Ga$_2$O$_3$ in the amorphous phase, O atom (bonded to 3 Ga at 1.85 to 1.90 Å), no defects, quench #4 by HSE06 on r2SCAN geometries (remark: such values missed their lab check; a learned potential made the glass) => ¹⁷O C_Q 6.17 MHz
zinc telluride (space group #216), P substituting for Te at an intrinsic stacking fault (ISF) on (111), charge state -1 by r2SCAN meta-GGA => Bader charge on P at the site closest to the fault plane -0.88 e, distance between phosphorus and its closest atom, for P on the site nearest the fault plane 2.325 angstrom, phosphorus Bader net charge away from the fault (bulk-like site) -0.88 e, distance between P and its closest neighboring atom, far from the fault 2.321 angstrom
Ru(0001) with adsorbed SiF$_2$(CH$_3$)$_2$ by detailed balance with unit sticking on r2SCAN+rVV10//rev-vdW-DF2 (remark: the same calculation in rev-vdW-DF2 missed its lab check on binding energies) => log10 of the desorption rate constant in s⁻¹ at 200 °C 10.2, log10 of the desorption rate constant in s⁻¹ at 300 °C 11.1, log10 of the desorption rate constant in s⁻¹ at 400 °C 11.7
osmium (space group #194), isolated [2-1-10] wire in vacuum, 0.81 nm in diameter,, 10 atoms per unit cell, T = 300 K, transport along the wire axis by PBEsol on rescaled r2SCAN geometries (remark: not checked against measurements; functionals differ widely on its moments; its moments gain little, and may vanish with more k-points) => ballistic conductance 10.4 G₀, Sharvin conductance per unit area 1.58 ×10¹⁵ S/m², area-normalized ballistic conductance relative to bulk 1.33, ratio of electrical conductivity to that of the bulk for a common constant relaxation time 0.661
bimolecular gas-phase insertion step SiCl$_2$ + SiCl(CH$_3$)$_3$ → CH$_3$Si(CH$_3$)$_2$SiCl$_3$ by r2SCAN-D4//ωB97X-D3(BJ) => reaction enthalpy ΔH$_r$ (298 K) -145.7 kJ/mol
aqueous cleavage of the Hf-O bond of Hf(OH)3-OTi(OH)3 (a cluster model of doped or mixed HfO2) by H3PO4, 3 additional explicit water molecules, 1 M etchant, pathway in which the metal first binds the incoming group by ωB97M-V/SMD//B3LYP-D4 (remark: this method missed its lab check; includes the metal's uptake of water; the metal may hold too few waters; forms with a further bridge, which can be much lower, were left out) => G(product complex) − G(separated reactants) at 25 °C -72.5 kJ/mol
GaAs(110) surface without adsorbates, reaction Mg(C5H5)2(g) → MgC5H5* + C5H5* (dissociative adsorption; MgC5H5 goes to the As atom and C5H5 to the Ga atom) at two bonded surface atoms (bare Ga and bare As), surface supercell of 1.35 nm² by HSE06-D3(BJ)//r2SCAN+rVV10 (remark: r2SCAN+rVV10 missed its lab check on barriers; the saddle covers only part of the step) => activation energy from the adsorbed state 0.53 eV, ΔE$_{TS}$ with reactants at infinite separation as reference -0.44 eV, activation energy of the reverse reaction 0.66 eV, E$_a$,overall (largest energy increase from any state to a later one) 0.53 eV
bare cobalt(0001), reaction CoCp2 → Co(C5H5)* + C5H5* (CoCp2 = bis(cyclopentadienyl)cobalt) at a full inhibitor layer of bis(dimethylamino)dimethylsilane (bound by SiMe2(NMe2)2 → SiC6H17N2* + ½ H2; 0.7 per nm²), surface cell area 1.47 nm², p = 10 Pa by transition-state theory on rev-vdW-DF2//r2SCAN+rVV10 (remark: not checked against measurements; from a constrained structure, not a true saddle; the inhibitors move aside, over an unknown barrier; with estimated vibrations) => log10[k(250 °C)/s⁻¹] for the adsorbed precursor state reacting 0.2
Si$_{0.5}$Ge$_{0.5}$(100)-2×1 capped with one H per dimer atom, etch step (*Ge)2(*GeH)SiH + Cl2(g) → (*Ge)2SiHCl + *GeHCl (Cl2 breaking the Si-Ge dimer bond), bonded neighbors of one Si in the initial state: H (1.49 Å), Ge (2.38 Å), Ge (2.39 Å), Ge (2.44 Å), lateral cell area 1.22 nm² by RPBE//r2SCAN+rVV10 (remark: not checked against measurements; one random arrangement of the alloy) => adsorption energy E$_{ads}$ prior to reaction, with negative values for exothermic adsorption 0.10 eV, reaction energy referenced to the separated reactants -2.33 eV, minimum ΔE$_{rxn}$ over the sites sampled (separated reactants → product) -2.51 eV
bond scission in Al(C$_2$H$_5$)$_3$* to give Al(C$_2$H$_5$)$_2$* and C$_2$H$_5$* on Al-terminated RuAl(100) with a pre-existing O adlayer of 15.8 atoms per nm², A = 1.07 nm² by rev-vdW-DF2 (remark: this method missed its lab check on clean surfaces' barriers; the surface itself rearranges; may include a further rebuilding of the surface) => E$_a$,app (from the gas-phase reactant) -1.85 eV
Ge cluster model GeH(GeH$_3$)$_2$-GeH$_3$ undergoing Ge-Ge oxidation by peroxyacetic acid in water, 3 additional explicit water molecules, 1 M etchant, single-step oxidation by LC-ωPBE-D3(BJ)/SMD//B3LYP-D4 (remark: this method missed its lab check; B3LYP-D4 and ωB97M-V disagree, so the saddle may be misplaced; ωB97M-V's barriers for Ge and SiGe are far above those from measured etch rates) => free energy of activation ΔG$_{act}$ (25 °C, max. rise from reactants or any prior minimum) 175.9 kJ/mol, log10(k$_{Eyring}$/s⁻¹) per bond at 25 °C with 1 mol/L etchant -18.0
Al-terminated θ-CuAl2(110) with one adsorbed Cu atom per cell, cut with its top layer 1.35 Å above the next (Al) layer, termination variant 1, 163 Å² surface cell by r2SCAN meta-GGA => average Al–Cu bond length between deposited atoms and the substrate 2.58 angstrom
gaseous MnH(CO)4⁺, cation of: tetracarbonylhydridomanganese by ωB97M-V//ωB97X-D3(BJ) (remark: a ground state's spin is unsure) => 2S+1 (ground state) 4
dried amorphous SiO2, with strained, exposed Si and 1.4 free OH per nm², O atom (in Cl4MoO; bonded to Mo, and to Si of the surface) of reacted MoOCl4 (inserted into a surface Si-O bond), coverage 0.69 per nm² by PBEsol ΔSCF on r2SCAN+rVV10 geometries (remark: not checked against measurements; one small patch, and a learned potential made the glass; the surface is metastable, as it has a lower form; other products may be lower) => O 1s core-level shift with respect to Mo-bound O in gaseous MoOCl$_4$ -1.54 eV
reaction Ni(acac)2* + H* → Ni(acac)* + Hacac* on Si-terminated NiSi2(111), Hacac: acetylacetone (enol), acac: acetylacetonate by r2SCAN+rVV10//rev-vdW-DF2 (remark: this method puts whole depositions too far uphill) => energy change of the surface reaction, each species adsorbed on its own -0.99 eV
the hcp Ru(0001) / MnP-type PtSi(010) junction, listed from the bottom up, matched at 16:3 surface cells, strained by up to 2.5%, each crystal's close-packed rows turned from the last one's by 8° by GGA-PBEsol (remark: the same calculation in r2SCAN missed its lab check; an idealized interface; a lower structure may exist) => W$_{ad}$ (PtSi on Ru) 3.75 J/m^2
gaseous Hf(NMe2)(OH)⁺, doublet, cation of: (dimethylamido)(hydroxo)hafnium by ωB97X-D3(BJ) => Hf-N internuclear distance 1.943 angstrom, Hf-O internuclear distance 1.854 angstrom, bond angle ∠(N–Hf–O) 109 deg
Ag(111) surface carrying 3.5 adsorbed chlorine atoms per nm², with no termination before adsorption, reaction 1/2 Cl2(g) → Cl(surface), cell area 0.86 nm² by rev-vdW-DF2//r2SCAN+rVV10 (remark: r2SCAN+rVV10 missed its lab check) => mean ΔE$_{rxn}$ from zero up to this coverage -1.67 eV, mean energy of reaction for raising the coverage from 1.2 per nm² to this value -1.68 eV
IGZO (space group #10), v$_{In}$-v$_{O}$ associate, row-ordered Ga/Zn, charge state -1, at the O site (1 Zn at 1.98 Å, 3 In at 2.15–2.17 Å) and the In site (6 O at 2.15–2.21 Å) by r2SCAN meta-GGA (remark: such values missed their lab check) => initial-state chemical shift of the oxygen 1s binding energy for one atom 3.6 Å from the centre of the defect, referenced to the perfect lattice -0.21 eV, initial-state chemical shift of the oxygen 1s binding energy for one atom 3.7 Å from the centre of the defect, referenced to the perfect lattice -0.13 eV
reaction MoCp(CO)3* → Mo(CO)3* + (Cp)* on Mo(110) by rev-vdW-DF2 (remark: DFT didn't follow the whole path) => length of the breaking Mo-C bond in the transition state 2.45 angstrom, magnitude of the imaginary frequency at the transition state in the rigid-slab approximation 65 cm-1, net QTAIM charge on the adsorbate in the transition state -3.13 e, ΔE$_{ZPE}$‡ for the forward reaction -0.12 eV
Si(GeH$_3$)$_2$(OH)-H + H$_2$O$_2$ reaction (aqueous Si-H oxidation, cluster model of SiGe), 3 additional explicit water molecules, 1 M etchant, stepwise oxidation by ωB97M-V/C-PCM//B3LYP-D4 (remark: this method missed its lab check) => free energy of activation ΔG$_{act}$ (25 °C, max. rise from reactants or any prior minimum) 116.3 kJ/mol, log10(k$_{Eyring}$/s⁻¹) per bond at 25 °C with 1 mol/L etchant -7.6
amorphous Al$_2$O$_3$ with 7.2 OH/nm², reaction O-[C3H9Si]* + GaCl3 → O-GaCl2* + [C3H9Si]Cl at a full inhibitor layer of (dimethylamino)trimethylsilane (bound by SiMe3(NMe2) + H* → SiC3H9* + C2H7N; 2.7 per nm²), less one molecule per cell,, surface cell area 1.11 nm², p = 10 Pa by transition-state theory on ωB97M-V//r2SCAN+rVV10 (remark: not checked against measurements; one patch of a glass that a learned potential made; the slab has a lower form; with estimated vibrations) => log10 of the net turnover frequency in s⁻¹ at 150 °C, neglecting competing reactions -11.0, log10 of the net turnover frequency in s⁻¹ at 250 °C, neglecting competing reactions -6.4, log10 of the net turnover frequency in s⁻¹ at 350 °C, neglecting competing reactions -3.3
hexafluorobutadiene adsorbed on β-Si3N4(0001) with 6.0 OH and 6.0 NH per nm², molecular adsorption, coverage 0.67 nm⁻² by HSE06-D3//r2SCAN+rVV10 (remark: not checked against measurements; the surface is metastable, as it has a lower form) => adsorbate binding energy E$_b$ (more negative = stronger binding) -0.43 eV
organosilicate glass (SiCOH) with CH2 as a quarter of its bridges (modelled as Si32C16O48H32), one CH4 molecule, at one cell's bottleneck, in a ring of 8 Si, 3 C and 5 O atoms, centred 1.76 Å from the nearest atom of the undisturbed glass, closest contact H to H 1.90 Å, at the transition state by r2SCAN+rVV10 (remark: the glass is a bond-switching model) => 13th highest harmonic frequency of the guest (host atoms fixed) 230 cm-1, 14th highest harmonic frequency of the guest (host atoms fixed) 170 cm-1
isolated neutral Y–Rh atom pair, state: lowest found, energy reference: free atoms by scalar-relativistic LDA (remark: not checked against measurements) => two-body interaction energy at 1.3 Å separation 34.97 eV, two-body interaction energy at 1.4 Å separation 17.97 eV, two-body interaction energy at 1.5 Å separation 7.345 eV, two-body interaction energy at 1.6 Å separation 0.810 eV, two-body interaction energy at 1.8 Å separation -5.346 eV, two-body interaction energy at 2 Å separation -7.067 eV
gas-phase dissociation ZrCl3(StBu) → ZrCl2(StBu) + Cl by r2SCAN-D4//ωB97X-D3(BJ) (remark: not checked against measurements) => bond dissociation energy D_0 5.08 eV
indium zinc oxide (amorphous, 1 In per 1 Zn), O atom (bonded to 2 In and 2 Zn at 2.02 to 2.20 Å) (the higher in coupling of 2 such), no defects, quench #1 by r2SCAN meta-GGA (remark: such values missed their lab check; a learned potential made the glass) => ¹⁷O C_Q -2.25 MHz, quadrupolar asymmetry parameter η$_Q$ 0.66
hydroxylated monoclinic HfO2(-111), with 2.3 terminal OH, 2.3 bridging OH and 2.3 H2O per nm², reaction O-H* + SiMe3(NMe2) → O-SiMe3* + HNMe2 (first ligand exchange), 1.31 nm² cell by HSE06-D3(BJ)//r2SCAN+rVV10 (remark: r2SCAN+rVV10 missed its lab check on barriers; a higher saddle may lie on the way; a lower path may exist; includes a rearrangement after desorption) => effective barrier with desorption included (largest climb from any state to a later one along the reaction path) 0.64 eV
amorphous MoO3 with 4.1 OH per nm² (a model of molybdenum's native oxide), reaction O-H* + HfCl4 → O-HfCl3* + HCl at a full inhibitor layer of butanethiol (bound by BuSH + OH* → C4H9S* + H2O; 4.1 per nm²), less one molecule per cell,, 1.46 nm² cell, gas at 10 Pa by transition-state theory on rev-vdW-DF2//r2SCAN+rVV10 (remark: not checked against measurements; from a constrained structure, not a true saddle; one patch of a glass that a learned potential made; the products lie above the transition state; with estimated vibrations) => Arrhenius activation energy for reaction from the adsorbed state (250 °C) 0.52 eV, log10[k(250 °C)/s⁻¹] for the adsorbed precursor state reacting 8.1, log10 of the probability of reaction per gas-surface collision at 250 °C -0.6
Cu(110) surface carrying 16.7 adsorbed fluorine atoms per nm², with no termination before adsorption, cell area 0.72 nm² by rev-vdW-DF2//r2SCAN+rVV10 (remark: a rebuilt layer, which a real surface needn't reach; r2SCAN+rVV10 missed its lab check on level shifts) => φ 6.62 eV, ΔΦ relative to the unmodified surface 1.90 eV
rutile TiO2 (space group P42/mnm), interstitial H, charge +1, Cs symmetry, local vibrational mode: the 2nd highest of 2, a bend or wag of H across its bond to O by PBEsol at r2SCAN's lattice (remark: the perfect host has unstable modes in r2SCAN) => harmonic frequency 1007 cm-1
amorphous In-Zn oxide (In:Zn = 2:1), In atom (bonded to 5 O; 3.62 Å from the defect) at an O vacancy holding one H (charge +1; as H on metal; the missing O was bonded to 3 In; nearest metals In at 2.0 Å, In at 2.1 Å, In at 2.8 Å, In at 3.3 Å and In at 3.7 Å) by r2SCAN meta-GGA (remark: such values missed their lab check, which had only other elements; a learned potential made the glass) => indium-115 quadrupolar coupling C_Q 249 MHz, quadrupolar asymmetry parameter η$_Q$ 0.82